Calculated properties

clean Cu(111) vs. AlN(0001) with 75% of the top-layer Al atoms capped by NH2 and the other 25% by NH3, initial uptake of (cyclopentadienyl)trimethoxohafnium with no inhibitor, under 10 Pa of precursor
functional: transition-state theory on r2SCAN+rVV10 (no better than guessing on published processes)
remark: this method missed its lab check on sticking probabilities; first steps on ideal surfaces, not a film's selectivity; the limits are for a further step that takes 1 s or no time; this approach missed its lab check on selectivity; uptake on AlN may be too low
lower bound on log10 of the ratio of uptake rates, Cu(111) to AlN, at 150 °C: 13.5
lower bound on log10 of the ratio of uptake rates, Cu(111) to AlN, at 250 °C: 8.9
lower bound on log10 of the ratio of uptake rates, Cu(111) to AlN, at 350 °C: 6.7
upper bound for the uptake rate on Cu(111) relative to that on AlN, as log10, at 150 °C: 15.0
upper bound for the uptake rate on Cu(111) relative to that on AlN, as log10, at 250 °C: 12.7
upper bound for the uptake rate on Cu(111) relative to that on AlN, as log10, at 350 °C: 10.9